Computed values

1. one H2 molecule on free-standing monolayer h-BN with a four-atom hole (one N and its three neighbours) whose 6 rim atoms each carry one H, at the physisorption minimum: HSE06-D3(BJ) on r2SCAN+rVV10 geometries theoretical band gap at Γ for a periodic sheet of 74 atoms 5.60 eV